First-principles data

According to r²SCAN+rVV10, Rb2VS3 (C2/m) has an E_hull of 3 meV/atom, a cohesive energy per atom of 4.03 eV/atom and a ρ_calc of 2.99 g cm⁻³. At the r²SCAN + spin-orbit coupling level, Cs5H4Br (#12) shows a spin splitting of the valence band of 0.00 meV, a linear spin-splitting coefficient for holes of 0.00 eV Å, a conduction-band spin splitting Δc of 0.00 meV and a spin-splitting strength α in the conduction band of 0.00 eV Å. According to DFT (r2SCAN), NaLa2InS5 (#36) has a mean Na Bader volume of 8.6 Å^3, a mean La Bader volume of 21.2 Å^3, a mean In Bader volume of 16.9 Å^3 and a mean S Bader volume of 28.3 Å^3. According to DFT (r2SCAN), La5AuGa4Al15 (#107) (remark: metallic, and in good metals electrons carry most of the heat) has a Pugh's ratio B/G of 2.22, a longitudinal elastic wave velocity (vl) of 5.00 km/s, a transverse sound velocity of 2.65 km/s, a Debye-averaged speed of sound of 2.96 km/s, a ΘD of 321 K and an amorphous limit of the lattice thermal conductivity of 0.76 W/m-K. According to DFT (r2SCAN), Cd2GeO4 (cadmium orthogermanate) (#70) has a first-neighbor distance r(Ge–O) of 1.76 Å and a first-neighbor distance r(Cd–O) of 2.20 Å. At the hybrid DFT (HSE06) level, Rb3TiBr7 (#8) shows a computed minimum direct energy gap of 2.62 eV and a computed Eg (with SOC) of 2.51 eV. At the DFT (r2SCAN) level, Ho3CuGeS7 (#173) shows a Pugh's ratio B/G of 2.02, a longitudinal elastic wave velocity (vl) of 4.37 km/s, a transverse sound velocity of 2.38 km/s, a Debye-averaged speed of sound of 2.66 km/s, a ΘD of 291 K and an amorphous limit of the lattice thermal conductivity of 0.69 W/m-K. According to r²SCAN+U, MnP3O9 (manganese tris(metaphosphate)) (#9) has a second-order elastic constant C11 of 105 GPa, a second-order elastic constant C12 of 21.7 GPa, a second-order elastic constant C13 of 27.0 GPa, a second-order elastic constant C22 of 99.6 GPa, a second-order elastic constant C23 of 20.4 GPa and a second-order elastic constant C33 of 115 GPa. At the DFT (r2SCAN) level, Fe6SiB2 (#71) shows a Drude plasma energy ħΩ_p of 3.39 eV, a root-mean-square Fermi velocity of 2.67 ×10⁵ m/s, a resistivity–mean free path product (ρλ) of 14.2 ×10⁻¹⁶ Ω m², a lowest Drude plasma frequency of 3.12 eV, a maximum plasma frequency of 3.75 eV and a best-axis ρλ of 12.1 ×10⁻¹⁶ Ω m². According to r²SCAN+rVV10, Rb3K4NaCl8 (#166) has a volume of 31.2 Å³ per atom. At the DFT (r2SCAN) level, ScZrZn4 (#71) shows a mean Sc Bader volume of 11.8 Å^3, a mean Zr Bader volume of 16.1 Å^3 and a mean Zn Bader volume of 18.6 Å^3. According to DFT (r2SCAN), SrLaSn6 (#123) has a computed Eg (with SOC) of 0.00 eV. At the DFT (r2SCAN) level, Sr3CaTi4O12 (#5) shows an E_hull of 10 meV/atom, a cohesive energy per atom of 6.46 eV/atom and a ρ_calc of 4.85 g cm⁻³. At the r²SCAN+rVV10 level, NaTlIn2Br4 (#10) shows an energy separation ΔE to the next valence band of 1.89 eV. At the DFT (r2SCAN) level, PbCd2HfO6 (#146) shows a volume of 13.2 Å³ per atom. At the r²SCAN shifted to the HSE06 gap level, MgPaUO6 (#163) shows an index of refraction at 589 nm for light polarized perpendicular to the c-axis of 2.06 and a refractive index along the c axis at 589 nm of 2.03.